Simulation summary

r2SCAN+rVV10 shifted to the HSE06 gap gives C6H8O6 (P2_1, #4) an onset of direct absorption at 1 per μm of 6.39 eV, a calculated onset above band gap of 0.20 eV, an onset of direct absorption at 10 per μm of 7.46 eV, a direct absorption at 589 nm of 0.00 per μm and an efficiency of an ideal solar cell 0.5 μm thick by direct absorption of 0.0 %.
r2SCAN+rVV10 shifted to the HSE06 gap gives C8H18N3S3V (P2_1, #4) an onset of direct absorption at 1 per μm of 3.45 eV, a calculated onset above band gap of 0.28 eV, an onset of direct absorption at 10 per μm of 3.73 eV, a direct absorption at 589 nm of 0.00 per μm and an efficiency of an ideal solar cell 0.5 μm thick by direct absorption of 1.7 %.
r2SCAN+U shifted to the HSE06 gap gives Li3NiCoMnO6 (C2, #5) an onset of direct absorption at 1 per μm of 3.42 eV, a calculated onset above band gap of 0.10 eV, an onset of direct absorption at 10 per μm of 3.59 eV, a direct absorption at 589 nm of 0.00 per μm and an efficiency of an ideal solar cell 0.5 μm thick by direct absorption of 1.5 %.
r2SCAN+rVV10 shifted to the HSE06 gap predicts that C14H16O5 (P-1, #2) has an onset of direct absorption at 1 per μm of 4.45 eV, a calculated onset above band gap of 0.01 eV, an onset of direct absorption at 10 per μm of 5.06 eV, a direct absorption at 589 nm of 0.00 per μm and an efficiency of an ideal solar cell 0.5 μm thick by direct absorption of 0.0 %.
r2SCAN shifted to the HSE06 gap predicts that CsBrF4 (cesium tetrafluorobromate) (C2/c, #15) has an onset of direct absorption at 1 per μm of 5.59 eV, a calculated onset above band gap of 0.20 eV, an onset of direct absorption at 10 per μm of 6.73 eV, a direct absorption at 589 nm of 0.00 per μm and an efficiency of an ideal solar cell 0.5 μm thick by direct absorption of 0.0 %.
r2SCAN+rVV10 shifted to the HSE06 gap gives C10H10N4OS (P-1, #2) an onset of direct absorption at 1 per μm of 3.32 eV, a calculated onset above band gap of 0.21 eV, an onset of direct absorption at 10 per μm of 3.33 eV, a direct absorption at 589 nm of 0.00 per μm and an efficiency of an ideal solar cell 0.5 μm thick by direct absorption of 2.0 %.
r2SCAN+rVV10 shifted to the HSE06 gap predicts that C10H11ClO2 (P-1, #2) has an onset of direct absorption at 1 per μm of 4.06 eV, a calculated onset above band gap of 0.01 eV, an onset of direct absorption at 10 per μm of 4.10 eV, a direct absorption at 589 nm of 0.00 per μm and an efficiency of an ideal solar cell 0.5 μm thick by direct absorption of 0.0 %.
r2SCAN+rVV10 shifted to the HSE06 gap gives Tl2Ge2S5 (C2/c, #15) an onset of direct absorption at 1 per μm of 3.00 eV, a calculated onset above band gap of 0.23 eV, an onset of direct absorption at 10 per μm of 3.31 eV, a direct absorption at 589 nm of 0.00 per μm and an efficiency of an ideal solar cell 0.5 μm thick by direct absorption of 4.3 %.
r2SCAN shifted to the HSE06 gap predicts that Ca2MgO3 (Immm) has an onset of direct absorption at 1 per μm of 5.89 eV, a calculated onset above band gap of 0.04 eV, an onset of direct absorption at 10 per μm of 6.21 eV, a direct absorption at 589 nm of 0.00 per μm and an efficiency of an ideal solar cell 0.5 μm thick by direct absorption of 0.0 %.
r2SCAN shifted to the HSE06 gap predicts that Na8AmSi6O18 (R-3m, #166) has an onset of direct absorption at 1 per μm of 3.81 eV, a calculated onset above band gap of 0.94 eV, an onset of direct absorption at 10 per μm of 5.99 eV, a direct absorption at 589 nm of 0.00 per μm and an efficiency of an ideal solar cell 0.5 μm thick by direct absorption of 0.8 %.
r2SCAN shifted to the HSE06 gap gives RbNa2NpO5 (Immm, #71) an onset of direct absorption at 1 per μm of 4.15 eV, a calculated onset above band gap of 1.04 eV, an onset of direct absorption at 10 per μm of 4.21 eV, a direct absorption at 589 nm of 0.00 per μm and an efficiency of an ideal solar cell 0.5 μm thick by direct absorption of 0.4 %.
r2SCAN+U+rVV10 shifted to the HSE06 gap predicts that Ni(NH3)2C2O4 (C2/c) has an onset of direct absorption at 1 per μm of 4.48 eV, a calculated onset above band gap of 0.18 eV, an onset of direct absorption at 10 per μm of 5.61 eV, a direct absorption at 589 nm of 0.00 per μm and an efficiency of an ideal solar cell 0.5 μm thick by direct absorption of 0.0 %.
r2SCAN shifted to the HSE06 gap predicts that KCd(CO3)F (P-6c2) has an onset of direct absorption at 1 per μm of 5.69 eV, a calculated onset above band gap of 0.77 eV, an onset of direct absorption at 10 per μm of 6.66 eV, a direct absorption at 589 nm of 0.00 per μm and an efficiency of an ideal solar cell 0.5 μm thick by direct absorption of 0.0 %.
r2SCAN shifted to the HSE06 gap gives RbUO3F (P2_1/m, #11) an onset of direct absorption at 1 per μm of 3.90 eV, a calculated onset above band gap of 0.02 eV, an onset of direct absorption at 10 per μm of 4.11 eV, a direct absorption at 589 nm of 0.00 per μm and an efficiency of an ideal solar cell 0.5 μm thick by direct absorption of 0.1 %.
r2SCAN shifted to the HSE06 gap predicts that CsLu2F7 (Cmmm, #65) has an onset of direct absorption at 1 per μm of 9.04 eV, a calculated onset above band gap of 0.27 eV, an onset of direct absorption at 10 per μm of 10.40 eV, a direct absorption at 589 nm of 0.00 per μm and an efficiency of an ideal solar cell 0.5 μm thick by direct absorption of 0.0 %.
r2SCAN shifted to the HSE06 gap gives MgZnO2 (R-3m) an onset of direct absorption at 1 per μm of 3.98 eV, a calculated onset above band gap of 0.50 eV, an onset of direct absorption at 10 per μm of 4.78 eV, a direct absorption at 589 nm of 0.00 per μm and an efficiency of an ideal solar cell 0.5 μm thick by direct absorption of 0.0 %.